Calculated properties

Task: estimate the PBEsol result for GaAl4PN4 (P1).
Answer: mean electronic relative permittivity 6.156 and long-wavelength refractive index (mean over directions) 2.481

Q: What does LDA give for cubic SiC₂N₄ (Pn3̄m, #224) (under 1 GPa)?
A: The mean electronic relative permittivity is 2.616, the long-wavelength refractive index (mean over directions) is 1.617 and the birefringence (extraordinary less ordinary index) is 0.000.

Q: What does r2SCAN give for triclinic AlAuAgAsS₄ (P1, #1)?
A: The mean electronic relative permittivity is 7.199 and the long-wavelength refractive index (mean over directions) is 2.683.

Q: What does PBEsol give for tetragonal CSi₉ (I4̄, #82) (remark: doubtful)?
A: The mean electronic relative permittivity is 14.11 and the long-wavelength refractive index (mean over directions) is 3.757.